Calculated properties

Crystal & Space group & System & Theory & Remark & Result \\
\hline
Ag$_{2}$ZnAsS$_{4}$ & I$\bar{4}$ & Si dopant on an As site (Si$_{As}$), 1 in 4 & r2SCAN-L & doubtful: the cells may differ in a second way, such as a distortion that only some of them made, so their differences needn't come from the stated change & electronic DOS in a window of about ±0.4 eV centered on the Fermi energy 0.181 states/eV per atom \\
Sc$_{5}$GeS$_{4}$(110) surface & I4/m & 11.7 Å film & HSE06 & - & calculated energy gap 0.0 eV \\
Ag$_{2}$CuIn$_{4}$(110) surface & C2/m & 8.1 Å film & BEEF-vdW & - & work function Φ 4.2 eV \\
ordered Si$_{0.5}$Ge$_{0.1}$Sn$_{0.4}$ & I$\bar{4}$m2 & neutral Si monovacancy (V$_{Si}$) (site 1 of 3), 30-atom cell, from the pure elements & PBEsol & - & formation enthalpy 1.6 eV \\
Nb$_{4}$V$_{2}$Mo$_{3}$(11$\bar{2}$0) surface & P$\bar{3}$m1 & 4.5 Å film & HSE06 & doubtful: it includes the strain energy of another functional's geometry & surface formation energy 2.7 J m⁻² \\
MnIn$_{2}$SnO$_{6}$ & R$\bar{3}$ & neutral interstitial F atom (F$_{i}$), 30-atom cell & r2SCAN & not the ground state & electronic DOS in a window of about ±0.4 eV centered on the Fermi energy 0.071 states/eV per atom; spin polarisation near the Fermi level 98.72 %; total magnetic moment per cell 14 μ_B; maximum spin magnetic moment on a single atom 4.364 μ_B \\
FePdNi$_{4}$(100) surface & C2/m & 7.5 Å film & HSE06 & - & magnetization M 1.2 Bohr magnetons per atom \\
Ta$_{3}$Te$_{2}$ & I4/mmm & atomically thin sheet, 2 layers & r2SCAN+rVV10 & - & electronic DOS in a window of about ±0.2 eV centered on the Fermi energy 0.455 states/eV per atom \\
Co2PdSi2 & P4/mbm & (100) surface, 13.2 Å film & HSE06 & - & calculated energy gap 0.0 eV \\
Ti$_{3}$RhCo$_{4}$Ir$_{4}$ & P2/m & - & mBEEF & doubtful: it includes the strain energy of another functional's geometry & mixing energy relative to Ti$_{3}$RhCo$_{8}$ and Ti$_{3}$RhIr$_{8}$ in the P2/m structure -20.42 meV per atom \\
Ba$_{2}$Ga$_{3}$Sn$_{5}$ & P$\bar{4}$m2 & neutral Ba monovacancy (V$_{Ba}$), 30-atom cell, from the pure elements & r2SCAN+SOC & doubtful: it includes the strain energy of another functional's geometry & formation enthalpy 2.8 eV \\
CeCuOTe & P4/nmm & (101) surface, 11.1 Å film & optPBE-vdW & - & magnetization M 0.2 Bohr magnetons per atom \\
Hf$_{2}$MnIn(110) surface & P4/mmm & 4.4 Å film & PBEsol+DMFT & - & largest long-lived d-shell local moment in the paramagnetic state 0.493 μ_B; largest instantaneous d-shell magnetic moment 2.025 μ_B; quasiparticle mass enhancement 1.222 \\
BaPtZn3 & I4mm & neutral Zn vacancy (4-fold site), 25-atom cell, from the pure elements & PET-OMAD-S (machine-learned potential) & - & formation enthalpy 0.8 eV \\
NbMo$_{2}$RuN$_{4}$ & P3m1 & neutral Ru monovacancy (V$_{Ru}$), 32-atom cell & optB88-vdW & - & electronic DOS in a window of about ±0.4 eV centered on the Fermi energy 0.409 states/eV per atom \\
Ag$_{2}$Cu$_{7}$(001) surface & Immm & 12.5 Å film & r2SCAN & - & surface formation energy 1.0 J m⁻² \\
CdSnZnO3 & P21/m & - & r2SCAN & - & enthalpy of formation -1.3 eV/atom \\
Sc$_{3}$MnAl$_{3}$Si$_{2}$ & P$\bar{6}$2m & - & SevenNet-0 (machine-learned potential) & not the ground state & VRH shear modulus G 40.21 GPa; VRH Young's modulus 106.8 GPa; stiffness matrix element C11 153.2 GPa; stiffness matrix element C12 89.30 GPa; stiffness matrix element C13 78.11 GPa; stiffness matrix element C33 138.8 GPa \\
zircon-type hafnium silicate(110) surface & - & 9.3 Å film & r2SCAN & - & VBM depth below vacuum 8.2 eV \\
HfWSi & Pnma & Cr substituting for W, 1 in 8 & LAK & - & electronic DOS in a window of about ±0.4 eV centered on the Fermi energy 0.370 states/eV per atom \\
Hg2Zn2S2TeSe & Cm & - & Stillinger-Weber (force field) & - & polycrystalline transverse sound velocity 1.926 km/s; Debye temperature (elastic) 220.1 K \\
Rb$_{3}$RhH$_{6}$(110) surface & Fm$\bar{3}$m & 6.1 Å film & optB86b-vdW & - & CBM depth below vacuum 1.9 eV \\
TiNb$_{3}$Ga$_{2}$ & Cmmm & - & PBEsol & - & bulk elastic modulus 159 GPa \\
Cs$_{2}$SrZn$_{2}$S$_{4}$ & C2/m & - & PET-OMat-S (machine-learned potential) & without LO-TO splitting & ω$_{max}$(Γ) 304 1/cm \\